Crystal; Space group; System; Method; Remark; Result
Zn3Te2Se; Cc; interstitial Ar; r2SCAN+rVV10; -; "binding energy of an extra argon atom to the host lattice -3.04 eV; relaxation volume of one Ar interstitial 29.3 Å^3; change in the cell's net magnetic moment due to a single argon interstitial 0.00 μB"
Mn₃Sn₂Ge; P6/mmm, No. 191; interstitial Ar atom; r2SCAN meta-GGA; -; "binding energy of an extra argon atom to the host lattice -3.83 eV; relaxation volume of one Ar interstitial 19.3 Å^3; change in the cell's net magnetic moment due to a single argon interstitial 2.39 μB"
BiIn2Te3; Immm; interstitial Ar; r2SCAN+rVV10; with one In atom pushed out of its site, sensitive to the k-mesh, with the framework broken; binding energy of an extra argon atom to the host lattice -2.07 eV
ordered InAs₀.₅P₀.₅; P4̄m2, No. 115; interstitial Ar atom; r2SCAN+rVV10; -; "binding energy of an extra argon atom to the host lattice -3.23 eV; relaxation volume of one Ar interstitial 24.7 Å^3; change in the cell's net magnetic moment due to a single argon interstitial 0.00 μB"